unsupported (010) nanosheet comprising 5 cationic layers of orthorhombic Pca21-Hf0.5Zr0.5O2, clean slab, c as the polar axis, Hf layers alternating with Zr layers
functional: r2SCAN+rVV10
remark: not checked against measurements; it may have no barrier to the lower form; only metastable
average bond length of 4-fold coordinated O at the surface with the higher vacuum level: 2.26 Å
mean net atomic charge from Bader analysis for oxygen bonded to 4 cations at the surface with the higher vacuum energy level: -1.35 e